Simulation summary

The Mn-P pair (Mn_{Ga}–P_{N}) in hexagonal gallium nitride (charge 0, spin 2, about C3v symmetry, nucleus: Ga with 4 N at 1.92 to 1.96 Å, 3.25 Å from the atom with the most spin, mean of 6 alike) was studied in DD-PBE0 on HSE06 geometries, where its e²qQ/h for ⁶⁹Ga equals -7.47 MHz and its spin density integrated over the atom's Voronoi cell equals 0.011 electrons. Within DFT-HSE06, the Li-vacancy pair (Li_{Ga}–Vac_{O}) in β-gallium oxide (charge +2, spin 1, on the Ga site with 4 O at a mean 1.84 Å and the O site with 3 Ga at a mean 1.91 Å, about Cs symmetry, nucleus: Ga with 6 O at 1.92 to 2.06 Å, 2.02 Å from the atom with the most spin, mean of 2 alike) (remark: the sign means little, as η is near 1) is found to have an e²qQ/h for ⁶⁹Ga of 11.3 MHz and an asymmetry parameter η of 0.90.